Simulation summary

*CH3C(CH3)OH → *CH3C(CH3)O + *H over Ir(111)
functional: harmonic transition-state theory on RPBE//rev-vdW-DF2
log10 of the forward rate constant in s⁻¹ (200 °C): 6.4
log10 of the forward rate constant in s⁻¹ (300 °C): 7.6
log10 of the forward rate constant in s⁻¹ (400 °C): 8.3
log10 of the backward rate constant in s⁻¹ (300 °C, per site at unit coverages): 6.8

thermal ALD of Rh on Rh(111) from Rh(C2H4)2(acac), then AlH3(N(CH3)3), doses: 10 Pa for 2 s then 100 Pa for 10 s, with 5 s purges, acac: acetylacetonate
functional: a mean-field microkinetic model on RPBE//rev-vdW-DF2 (worse than guessing on published processes)
remark: this model missed its lab check; the model has no sink for the precursor's carbon, so any that stays limits growth; the cycles deposit an excess of the co-reactant's metal, with solid RhAl favoured; the co-reactant alone keeps depositing its own metal
net Rh growth per cycle (200 °C): 0.00 atoms/nm²
net Rh growth per cycle (300 °C): 0.00 atoms/nm²
net Rh growth per cycle (400 °C): 0.00 atoms/nm²

hydroxylated monoclinic HfO2(-111) with 2.3×10¹⁴ cm⁻² terminal and 2.3×10¹⁴ cm⁻² bridging OH groups, reaction O-H* + Ru(EtCp)(dmpd) → O-Ru(EtCp)* + Hdmpd (first ligand exchange; dmpd = 2,4-dimethylpentadienyl), 1.31 nm² cell
functional: rev-vdW-DF2//r2SCAN+rVV10
remark: not checked against measurements
adsorption energy before reaction (negative if bound): -0.87 eV
reaction energy (from the separated reactants to the separated products): 1.25 eV
reaction energy (from the separated reactants to the separated products, at the best site found): 0.32 eV
reaction energy (from the separated reactants to the adsorbed products, before desorption): -0.33 eV
desorption energy of the gaseous product: 1.58 eV

Y in place of Hf at the 180° domain wall on (110) in polar orthorhombic (Pca21) Hf0.5Zr0.5O2, with the tetragonal pattern reversed and the polar layers in register, cations ordered in planes that alternate along c, charge -1, defect at (0.5, 0.5, 0) of the non-polar parent's cell, one defect per 74 Å² of wall
functional: HSE06 on r2SCAN+rVV10 geometries
remark: not checked against measurements; uncorrected for its images' field, which can attract the wall
binding energy to the wall (positive if they attract): 0.091 eV
size of its energy difference between the two domains: 0.000 eV